Simulation summary

r2SCAN meta-GGA run on Si0.5Ge0.5 on Ge(001) with a substitutional Pb impurity (Ge or Si site) at the interface, 1.55×10¹⁴ per cm² (remark: the alloy is an ordered stand-in) finished: energy at the Ge site in bulk Si0.5Ge0.5 relative to the main interface site = 0.07 eV, energy at the Si site in bulk Si0.5Ge0.5 relative to the main interface site = 0.06 eV